Sc-Zn-Ga compound Sc$_{3}$Zn$_{7}$Ga$_{2}$ [C2/m]
functional: MACE-MPA-0 (machine-learned potential)
lowest optical phonon at the zone centre (negative if imaginary): 54.08 cm⁻¹